formula  symmetry  system  functional  remark  equilibrium Ea for Ti-vacancy-assisted diffusion from the ground-state site, Ti-rich [eV]  equilibrium activation energy Q for diffusion via Ti vacancies in the Si-rich limit, measured from its lowest-energy site [eV]
TiSi  Pnma  dissolved Cr, rich limits set by the pure elements or spontaneous vacancies, ignoring other compounds  PBEsol on r2SCAN geometries  the same calculation in r2SCAN missed its lab check  7.34  4.67